Calculated properties

TASK run on CH4 [#217], pressure: 1.5 GPa (remark: doubtful) finished: hole effective mass (harmonic mean over directions) = 1.863 m_0
SevenNet-0 (machine-learned potential) run on ordered W0.5Mo0.5Si2C3 [#156] finished: C44 = 53.82 GPa, Poisson's ratio (Voigt–Reuss–Hill average) = 0.354, polycrystalline P-wave velocity = 7.329 km s⁻¹, shear sound speed (polycrystalline) = 3.480 km s⁻¹, θ_D from the mean sound velocity = 521.0 K
PBEsol+DMFT run on NiCoPt [#156] finished: largest lasting magnetic moment of any d shell in the paramagnetic regime = 1.412 μB, max. instantaneous d moment = 1.828 μB, quasiparticle mass enhancement = 2.889
DFT-r2SCAN run on AlIrCoTi [#93], same cell size and shape as TiCoNiAl finished: bulk modulus = 290 GPa
DFT-r2SCAN run on Co5Y2P2 [#123] (remark: doubtful) finished: orbital contribution to the magnetic moment of the most magnetic element = 0.018 μB
DFT-PBEsol run on B5AlSb3As3 [#156] finished: E_f = 0.28 eV/atom
PET-OMAD-S (machine-learned potential) run on TlHgRbCl6 [#149], same cell size and shape as CsHgTlCl6 finished: C44 = 3.06 GPa, Poisson's ratio (Voigt–Reuss–Hill average) = 0.362, polycrystalline P-wave velocity = 2.034 km s⁻¹, shear sound speed (polycrystalline) = 0.945 km s⁻¹, θ_D from the mean sound velocity = 97.49 K
DFT-PBEsol run on BiLaNa2Se4 [#10] finished: volume per atom = 27.0 Å³/atom
DFT-PBEsol run on InAg2CuBa [#107], -3% [001] uniaxial strain finished: volume per atom = 23.3 Å³/atom
DFT-r2SCAN run on CsGeO6Cl [P312], +1.6% uniaxial strain along [11-20] finished: electron band mass = 0.74 m_0
DFT (LDA) run on ordered GeSSe0.5Te0.5 [#8] finished: density of states within about 0.2 eV of the Fermi energy = 0.316 states/eV per atom
DFT (LDA) run on Ga5Al2As3Sb4 [R3m] finished: volume per atom = 25.5 Å³/atom
DFT (LDA) run on Ga2TlAg3S6 [#82], same cell size and shape as Ag3TlGa2Se6 finished: computed E_gap = 0.00 eV
GAM run on MoLaN3 [#11] finished: computed minimum direct band gap = 1.419 eV
DFT (LDA) run on LiAu2Sb [#123] (remark: doubtful: it relaxed to a cell whose proportions differ from the given one's by over 8%) finished: volume per atom = 17.8 Å³/atom
DFT-PBEsol run on ScAuPd [P4/mmm] finished: E_f = -0.82 eV/atom
BEEF-vdW run on Sb4TeSe3Cl4 [P3m1], -0.8% biaxial strain in the (0001) plane finished: electron band mass = 0.28 m_0
HSE06+D3(BJ) run on C4H10Se [#4], pressure: 2 GPa (remark: doubtful: the cell isn't fully relaxed) finished: volume per atom = 8.0 Å³/atom
DFT-PBEsol run on Al2Co2Ir2CuHf [#115], biaxial ε_∥ = +3%, (001) plane finished: volume per atom = 13.6 Å³/atom
BEEF-vdW run on In6Co [#123], -2% [100] uniaxial strain finished: density of states within about 0.2 eV of the Fermi energy = 0.656 states/eV per atom
DFT-PBEsol run on Ag7In [Fmmm] finished: density of states within about 0.2 eV of the Fermi energy = 0.282 states/eV per atom, G_VRH = 30.34 GPa, VRH-averaged elastic modulus E = 83.52 GPa, Poisson's ratio (Voigt–Reuss–Hill average) = 0.376, polycrystalline P-wave velocity = 3.816 km s⁻¹, shear sound speed (polycrystalline) = 1.699 km s⁻¹
DFT-r2SCAN run on Cu2CsP [#141], pressure: 1 GPa finished: computed E_gap = 0.96 eV
r2SCAN+SOC run on HfPo [#225] (remark: doubtful) finished: mean carrier speed at the Fermi energy = 4.833 10⁵ m/s
HSE12 run on ordered Ga0.625Al0.375Se0.625S0.375 [#156], pressure: 1.5 GPa finished: computed E_gap = 1.77 eV